compound; case; method; remark; E_form from bulk monoclinic P21/c and free molecular H2O at 0 K [meV per cation]
free-standing (111) slab of monoclinic (P21/c) HfO2 with 5 cation layers; with 3 adsorbed H2O per face in a 49 Å² surface unit cell; LDA on r2SCAN+rVV10 geometries; not checked against measurements; -63.9
a free-standing (101) film of 5 cation layers cut from tetragonal (P42/nmc) Hf0.5Zr0.5O2; indexed on a 3.6 × 3.6 × 5.2 Å cell, Hf and Zr in alternate planes, with 2 H2O taken up on each face per 45 Å² cell; r2SCAN on r2SCAN+rVV10 geometries; "not checked against measurements; it may have no barrier to the lower form; only metastable"; 196.7
free-standing (111) slab of monoclinic (P21/c) ZrO2 with 5 cation layers; with 5 adsorbed H2O per face in a 49 Å² surface unit cell; LDA on r2SCAN+rVV10 geometries; not checked against measurements; -289.5